First-principles data

the aqueous cleavage of the Si-Cl bond of Si(SiH3)3-Cl (a cluster model of silicon after a halogen's etch) by HF, 4 further explicit waters, etchant at 1 mol/L, an alternative to the lowest path found, direct path with no adduct | PBE0-D3(BJ)/SMD//B3LYP-D4 (remark: this method missed its lab check) | Gibbs free energy barrier at 25 °C (largest rise from the reactants or any preceding minimum): 43.8 kJ/mol
Zr-O bond-breaking step in wet etching of ZrO2 (modeled by the Zr(OH)3-OZr(OH)3 cluster) by liquid water, hydrolytic cleavage in neat water with 2 additional explicit waters | LC-ωPBE-D3(BJ)/SMD//B3LYP-D4 (remark: this method missed its lab check; rough, as its top isn't a saddle; the metal has fewer neighbors than in many solids, so may react far more easily than its film; the metal may hold too few waters; ωB97M-V's barriers on metals are below measured ones; forms with a further bridge, which can be much lower, were left out) | Gibbs free energy barrier at 25 °C (largest rise from the reactants or any preceding minimum): 48.5 kJ/mol | log10 of the pseudo-first-order Eyring rate constant per bond in s⁻¹ at 25 °C in pure water: 4.3